Simulation summary

(0001) surface of β-Si3N4 bearing 6.0 NH2 and 6.0 NH per square nanometer, band of the Hf-N stretch of N bonded to two C and Hf (mixed with the rock of CH3 bonded to N; one mode per cell) at the reacting site after the step N-H* + Hf(NMe2)4 → N-Hf(NMe2)3* + HNMe2, computational cell 1.5 nm² in area; r2SCAN+rVV10 (remark: not checked against measurements; the product may have lower forms; less sure, as it couples to atoms that were held); infrared intensity (per cell, field normal to the surface) 5.5 km/mol
otherwise H-terminated Si(001)-2×1, band of the antisymmetric Ge-H stretch of GeH3 bonded to Ge (2 modes per cell) at the reacting site after the step Ge2H6(g) → Ge2H5* + H* (at the two atoms of one dimer (bare Si and bare Ge)), computational cell 2.4 nm² in area; PBEsol (remark: not checked against measurements; the product may have lower forms); infrared intensity (per cell, field normal to the surface) 67 km/mol
α-cristobalite SiO2(101) with 4.9 single silanols per nm², band of the Si-O stretch of OH bonded to Si (mixed with the bend of OH bonded to Si; motion of the slab's own bonds; 6 modes per cell) at the reacting site before the step O-H* + SiMe2(NMe2)2 → O-SiMe(NMe2)2* + CH4, 1.6 nm² cell; r2SCAN+rVV10 (remark: not checked against measurements); infrared intensity (per cell, field normal to the surface) 470 km/mol
amorphous InGaZnO4 with 6.9 OH per nm², band of the Ga-O stretch of OH bonded to Ga (the higher in wavenumber of 2 such; one mode per cell) at the reacting site before the step O-H* + O-AlCl2* → (O)2AlCl* + HCl (earlier: AlCl3 monomer binds at O-H and loses Cl as HCl), 1.2 nm² cell; PBEsol (remark: not checked against measurements; one small patch, and a learned potential made the glass; other bonds also changed, which the equation doesn't show; rough, from few k-points); infrared intensity (per cell, summed over both in-plane directions) 110 km/mol
bare Ru(0001), band of the skeletal bend at CH bonded to two C and Ru (mixed with the antisymmetric Ru-C stretch of CH bonded to two C and Ru; the 3rd highest in wavenumber of 4 such; 2 modes per cell) at the reacting site after the step RuCp2 → C10H9Ru* + H* (RuCp2 dissociates at a C-H bond of a ring), 1.0 nm² cell; PBEsol (remark: not checked against measurements; the product may have lower forms); infrared intensity (per cell, field normal to the surface) 0.0 km/mol
hydroxylated α-Al2O3(0001), with 15.3 bridging OH per nm², band of the symmetric Si-C stretch of CH3 bonded to Si (one mode per cell) at the reacting site before the step O-SiMe3* + Al2Me6 → O-Al2Me5* + SiMe4 (earlier: SiMe3(NMe2) binds at O-H and loses NMe2 as HNMe2), 1.4 nm² cell; r2SCAN+rVV10 (remark: not checked against measurements); infrared intensity (per cell, field normal to the surface) 10 km/mol
bare (-111) surface of monoclinic HfO2, band of the antisymmetric Si-Cl stretch of Cl bonded to Si (one mode per cell) at the reacting site after the step SiCl4 → SiCl3* + Cl*, computational cell 1.3 nm² in area; rev-vdW-DF2 (remark: not checked against measurements; the product may have lower forms); infrared intensity (per cell, field normal to the surface) 6.7 km/mol
Ir(111), with a quarter layer of O in fcc hollows (2×2), band of the C-C stretch of CH bonded to two C and Ru (mixed with the bend of CH bonded to two C and Ru; the higher in wavenumber of 2 such; 4 modes per cell) at the reacting site after the step RuCp2 → C10H9Ru* + H* (RuCp2 dissociates at a C-H bond of a ring), 1.0 nm² cell; rev-vdW-DF2 (remark: not checked against measurements; the product may have lower forms); infrared intensity (per cell, field normal to the surface) 3.3 km/mol